{"compound": "tetragonal Al2SSe2", "space_group": "I41md, no. 109", "system": "P_S defect, 1 in 6", "method": "r²SCAN+rVV10", "remark": "doubtful", "computed maximum gap around the Fermi energy [eV]": 1.539}
{"compound": "chalcopyrite copper gallium telluride", "system": "Zr_Ga defect, 1 in 8", "method": "HSE06", "remark": "doubtful", "computed maximum gap around the Fermi energy [eV]": 0.807, "experimental value": "undoped CuGaTe2 (chalcopyrite, I-42d): band gap = 1.23 eV"}
{"compound": "orthorhombic BiGaO3", "space_group": "Pcca, no. 54", "system": "(001) facet, 9.9 Å film", "method": "r2SCAN", "conduction band minimum below the vacuum level [eV]": 2.4}
{"compound": "hexagonal TaNi6Zn", "space_group": "P-6m2, no. 187", "system": "V_Ni (q = 0) defect (site 1 of 2), 24-atom cell, from the pure elements", "method": "r2SCAN", "formation energy [eV]": 1.5}
{"compound": "orthorhombic GaAl6P4As3", "space_group": "Imm2, no. 44", "system": "Si_P defect (site 2 of 2), 1 in 8", "method": "HSE06", "computed maximum gap around the Fermi energy [eV]": 1.397, "computed gap between the highest occupied and lowest unoccupied levels [eV]": 0.000}
{"compound": "tetragonal Ba2LaCu3O7 (La-123)", "space_group": "P4mm, no. 99", "system": "Br_O defect (site 3 of 4), 1 in 28", "method": "PBEsol+D3(BJ)+U", "average DOS within approximately ±0.4 eV of the Fermi level [states/eV per atom]": 0.381}
{"compound": "V2TaNbO8", "space_group": "Immm", "system": "(001) surface, 10.0 Å film", "method": "PBEsol+DMFT", "largest long-lived d-shell local moment in the paramagnetic state [Bohr magnetons]": 1.949, "largest instantaneous d-shell magnetic moment [Bohr magnetons]": 2.170}
{"compound": "tetragonal Fe2CoSnN", "space_group": "P4/mmm, no. 123", "system": "V_Fe (q = 0) defect, 30-atom cell, from the pure elements", "method": "SevenNet-l3i5 (machine-learned potential)", "formation energy [eV]": 0.4}
{"compound": "rhombohedral Sc2PbZrO6", "space_group": "R3, no. 146", "system": "Fe_Sc defect (site 2 of 2), 1 in 8", "method": "optPBE-vdW", "net spin magnetisation per cell [Bohr magnetons]": 5, "maximum spin magnetic moment on a single atom [Bohr magnetons]": 3.939}
{"compound": "TiNbAu", "space_group": "P4/nmm", "method": "PBEsol", "computed electronic band gap [eV]": 0.0}
{"compound": "hexagonal SrLa2Cu3Ag3", "space_group": "P-62m, no. 189", "method": "HSE06", "computed electronic band gap [eV]": 0.0}
{"compound": "ZrS2Br2", "system": "V_Zr (q = 0) defect in a sheet, 30-atom cell", "method": "PBEsol", "conduction band minimum below the vacuum level [eV]": 5.9}
{"compound": "chalcopyrite ZnGeP2", "space_group": "I-42d", "system": "Ir substituting for Ge, 1 in 8", "method": "vdW-DF-cx", "remark": "doubtful: the moment doesn't fit the electron count, so bands are partly filled on this k-mesh", "computed maximum gap around the Fermi energy [eV]": 0.296, "computed gap between the highest occupied and lowest unoccupied levels [eV]": 0.000, "experimental value": "undoped ZnGeP2 (chalcopyrite, I-42d): band gap = 2.2 eV (298 K)"}
{"compound": "cubic ZrRhAs", "space_group": "F-43m, no. 216", "system": "Rh_i (q = 0) defect, 24-atom cell", "method": "mBJ", "net spin magnetisation per cell [Bohr magnetons]": 1, "maximum spin magnetic moment on a single atom [Bohr magnetons]": 0.530}
{"compound": "ZrTiSe4", "space_group": "P2/m", "system": "Cl substituting for Se (next to 1 Ti and 2 Zr), 1 in 16", "method": "LDA", "remark": "doubtful: it includes the strain energy of another functional's geometry", "ΔE_sub [eV]": -1.2}
{"compound": "rhombohedral molybdenum diboride", "system": "Fe_Mo defect, 1 in 8", "method": "r2SCAN", "ΔE_sub [eV]": 2.1}
{"compound": "monoclinic Ag3PtF7", "space_group": "Cm, no. 8", "method": "DD-r²SCANH", "computed maximum gap around the Fermi energy [eV]": 4.137, "computed gap between the highest occupied and lowest unoccupied levels [eV]": 4.137}
{"compound": "Ta3W2Mo2", "space_group": "P-1", "system": "(010) surface, 17.9 Å film", "method": "vdW-DF3-opt1", "average DOS within approximately ±0.2 eV of the Fermi level [states/eV per atom]": 0.686}
{"compound": "Zr3O2", "system": "(10-11) film, about 12 Å thick, with Hf for the outermost Zr", "method": "r2SCAN", "average DOS within approximately ±0.2 eV of the Fermi level [states/eV per atom]": 0.507}
{"compound": "6H-BaFeO3", "space_group": "P63/mmc, no. 194", "system": "K_Ba defect (site 2 of 2), 1 in 6", "method": "MS-PBEl", "average DOS within approximately ±0.4 eV of the Fermi level [states/eV per atom]": 0.169, "spin polarisation of the electronic states near the Fermi level [%]": -93.59, "net spin magnetisation per cell [Bohr magnetons]": 21, "maximum spin magnetic moment on a single atom [Bohr magnetons]": 3.830}
{"compound": "tetragonal Ta5WSn2", "space_group": "P-4m2, no. 115", "method": "vdW-DF-cx", "average DOS within approximately ±0.4 eV of the Fermi level [states/eV per atom]": 0.886}
{"compound": "orthorhombic Ag2GeSTe2", "space_group": "Cmc21, no. 36", "system": "(100) facet, 6.5 Å film", "method": "HSE06", "computed lowest direct bandgap [eV]": 1.805}
{"compound": "Li2O", "space_group": "Fm-3m", "system": "Sn substituting for Li, 1 in 16", "method": "LDA", "remark": "doubtful: it includes the strain energy of another functional's geometry", "ΔE_sub [eV]": 5.9}
{"compound": "rhombohedral MgZn7O8", "space_group": "R3m, no. 160", "system": "Sn_Zn defect (site 4 of 7), 1 in 21", "method": "r²SCAN+rVV10", "net spin magnetisation per cell [Bohr magnetons]": 0.000, "maximum spin magnetic moment on a single atom [Bohr magnetons]": 0.000}